Calculated properties

cubic BN (under biaxial strain of +2% in the (111) plane, other dimensions fixed) was studied in PET-OMat-S (machine-learned potential), where its energy difference ΔE with respect to the unstrained lattice equals 14.23 meV atom⁻¹ and its mean in-plane normal stress in the tension-positive convention equals 18.47 GPa.
zinc-blende ZnS (+1% uniaxial deformation along [111]) was studied in PBEsol, where its energy difference ΔE with respect to the unstrained lattice equals 0.632 meV atom⁻¹ and its σ (uniaxial, tension positive) equals 1.212 GPa.
Within MACE-MPA-0 (machine-learned potential), ZrSiC2 in P3m1 (-4.5% biaxial strain in the (0001) plane) is found to have an energy difference ΔE with respect to the unstrained lattice of 33.64 meV atom⁻¹ and a mean in-plane normal stress in the tension-positive convention of -9.125 GPa.
ZrTe in P6̄m2 (+1.2% uniaxial deformation along [0001]) was studied in r2SCAN+SOC, where its energy difference ΔE with respect to the unstrained lattice equals 1.353 meV atom⁻¹ and its σ (uniaxial, tension positive) equals 1.534 GPa.
BaCu₂Se₂ in I4/mmm (-1.5% biaxial strain parallel to (001)) was studied in PBEsol, where its energy difference ΔE with respect to the unstrained lattice equals 3.304 meV atom⁻¹ and its mean in-plane normal stress in the tension-positive convention equals -1.690 GPa.
4H-Ag in P63/mmc (-3% biaxial strain in the (0001) plane) was studied in EAM (force field), where its energy difference ΔE with respect to the unstrained lattice equals 21.18 meV atom⁻¹ and its mean in-plane normal stress in the tension-positive convention equals -7.185 GPa.
Within PBE, rock-salt MgO (under biaxial strain of +2% in the (111) plane, other dimensions fixed) is found to have an energy difference ΔE with respect to the unstrained lattice of 9.001 meV atom⁻¹ and a mean in-plane normal stress in the tension-positive convention of 7.145 GPa.
rock-salt SrSe in Fm-3m (-3% biaxial strain in the (001) plane) was studied in PBEsol, where its energy difference ΔE with respect to the unstrained lattice equals 22.67 meV atom⁻¹ and its mean in-plane normal stress in the tension-positive convention equals -4.327 GPa.
D022 TiAl₃ in I4/mmm (ε = +1.6% along [001], all other strain components zero) was studied in EAM (force field) (remark: doubtful: it relaxed to a cell whose proportions differ from the given one's by over 8%), where its energy difference ΔE with respect to the unstrained lattice equals 1.804 meV atom⁻¹ and its σ (uniaxial, tension positive) equals 2.134 GPa.
Within PET-OMat-S (machine-learned potential), cubic Na₃SbSe₄ in I4̄3m (+1.5% biaxial strain parallel to (001)) is found to have an energy difference ΔE with respect to the unstrained lattice of 1.137 meV atom⁻¹ and a mean in-plane normal stress in the tension-positive convention of 0.449 GPa.
Within PET-OMat-S (machine-learned potential), AlBN₂ in R3m (under biaxial strain of +3% in the (0001) plane, other dimensions fixed) is found to have an energy difference ΔE with respect to the unstrained lattice of 25.58 meV atom⁻¹ and a mean in-plane normal stress in the tension-positive convention of 15.51 GPa.
Within MEAM (force field), alpha-Ti (-1.6% biaxial strain parallel to (0001)) is found to have an energy difference ΔE with respect to the unstrained lattice of 5.690 meV atom⁻¹ and a mean in-plane normal stress in the tension-positive convention of -3.343 GPa.
cubic AlP (strained +0.75% in shear between [001] and [110]) was studied in PET-MAD-S 1.6+D3(BJ) (machine-learned potential), where its energy difference ΔE with respect to the unstrained lattice equals 0.256 meV atom⁻¹ and its tangential stress equals 0.511 GPa.
AlBNAs in R3m (+0.8% biaxial strain parallel to (101̄0)) was studied in LAK, where its energy difference ΔE with respect to the unstrained lattice equals 1.763 meV atom⁻¹ and its mean in-plane normal stress in the tension-positive convention equals 2.989 GPa.
ordered Sc₀.₅In₀.₅N in P4/mmm (-3% biaxial strain parallel to (001)) was studied in PBEsol, where its energy difference ΔE with respect to the unstrained lattice equals 28.40 meV atom⁻¹ and its mean in-plane normal stress in the tension-positive convention equals -13.56 GPa.
Within r²SCAN, GaBAs₂ in R3m (-0.75% biaxial strain parallel to (0001)) is found to have an energy difference ΔE with respect to the unstrained lattice of 1.332 meV atom⁻¹ and a mean in-plane normal stress in the tension-positive convention of -1.638 GPa.
Within LDA, graphite (C) in P6₃/mmc (strained +1.5% in shear between [11̄00] and [112̄0]) is found to have an energy difference ΔE with respect to the unstrained lattice of 2.242 meV atom⁻¹ and a tangential stress of 6.176 GPa.
wurtzite ZnO (+0.75% biaxial strain parallel to (0001)) was studied in Tersoff (force field), where its energy difference ΔE with respect to the unstrained lattice equals 0.911 meV atom⁻¹ and its mean in-plane normal stress in the tension-positive convention equals 1.651 GPa.
B3 BeSe (-1.5% uniaxial deformation along [111]) was studied in PET-OMAD-S+D3(BJ) (machine-learned potential), where its energy difference ΔE with respect to the unstrained lattice equals 1.934 meV atom⁻¹ and its σ (uniaxial, tension positive) equals -2.490 GPa.
Within PET-OMAD-S+D3(BJ) (machine-learned potential), beta-cristobalite SiO₂ in I4̄2d (under biaxial strain of +2% in the (001) plane, other dimensions fixed) is found to have an energy difference ΔE with respect to the unstrained lattice of 1.495 meV atom⁻¹ and a mean in-plane normal stress in the tension-positive convention of 0.811 GPa.
alpha-LiAlO₂ in R3̄m (-4.5% uniaxial deformation along [0001]) was studied in PET-OMat-S (machine-learned potential), where its energy difference ΔE with respect to the unstrained lattice equals 13.68 meV atom⁻¹ and its σ (uniaxial, tension positive) equals -12.35 GPa.
Within rigid-ion Morse (force field), tetragonal rutile SnO₂ (-0.5% uniaxial deformation along [001]) is found to have an energy difference ΔE with respect to the unstrained lattice of 0.326 meV atom⁻¹ and a σ (uniaxial, tension positive) of -1.759 GPa.
Within bond-order (force field), zinc-blende GaAs (-3% biaxial strain parallel to (111)) is found to have an energy difference ΔE with respect to the unstrained lattice of 20.74 meV atom⁻¹ and a mean in-plane normal stress in the tension-positive convention of -5.021 GPa.
Within PBE, galena (PbS) in Fm-3m (+3% biaxial strain in the (001) plane, other dimensions held) is found to have an energy difference ΔE with respect to the unstrained lattice of 18.86 meV atom⁻¹ and a mean in-plane normal stress in the tension-positive convention of 3.477 GPa.
antifluorite Li₂Se (ε = +2% along [111], all other strain components zero) was studied in PBEsol, where its energy difference ΔE with respect to the unstrained lattice equals 1.555 meV atom⁻¹ and its σ (uniaxial, tension positive) equals 1.369 GPa.
wurtzite AlN (-0.75% uniaxial deformation along [112̄0]) was studied in TPSS, where its energy difference ΔE with respect to the unstrained lattice equals 0.622 meV atom⁻¹ and its σ (uniaxial, tension positive) equals -2.456 GPa.
AlB₂N₃ in I4̄m2 (+0.5% biaxial strain parallel to (100)) was studied in LDA, where its energy difference ΔE with respect to the unstrained lattice equals 0.779 meV atom⁻¹ and its mean in-plane normal stress in the tension-positive convention equals 3.994 GPa.
zinc-blende ZnSe in F4̄3m (ε = +2% along [111], all other strain components zero) was studied in r²SCAN, where its energy difference ΔE with respect to the unstrained lattice equals 3.084 meV atom⁻¹ and its σ (uniaxial, tension positive) equals 2.317 GPa.
MgGeN₂ in P3m1 (-1.5% biaxial strain parallel to (0001)) was studied in PET-OMAD-S (machine-learned potential), where its energy difference ΔE with respect to the unstrained lattice equals 5.703 meV atom⁻¹ and its mean in-plane normal stress in the tension-positive convention equals -5.097 GPa.
Y2C in R-3m (+3% biaxial strain in the (0001) plane) was studied in PET-OMat-S (machine-learned potential), where its energy difference ΔE with respect to the unstrained lattice equals 19.31 meV atom⁻¹ and its mean in-plane normal stress in the tension-positive convention equals 4.362 GPa.
Within LDA, K₂PdBr₄ in P4/mmm (ε = +3% along [001], all other strain components zero) is found to have an energy difference ΔE with respect to the unstrained lattice of 2.156 meV atom⁻¹ and a σ (uniaxial, tension positive) of 0.730 GPa.
Within EAM (force field), body-centered cubic Na (strained +2.25% in shear between [110] and [001]) is found to have an energy difference ΔE with respect to the unstrained lattice of 0.347 meV atom⁻¹ and a tangential stress of 0.126 GPa.